First-principles data

Calculations on KPrSe2O8 (P2_1/c, monoclinic) with DFT (r2SCAN) (remark: 4f levels left out) yield a band gap pressure coefficient of 14.8 meV/GPa, a computed dE_g/d ln V of -0.58 eV, a computed rate of change of the minimum vertical gap with the natural logarithm of volume of -0.58 eV and an inverse volume compressibility of 39.3 GPa.
Calculations on In12TiLa3 (P4/mmm, tetragonal) with DFT (r2SCAN) yield a DOS at EF of 0.51 per eV per atom.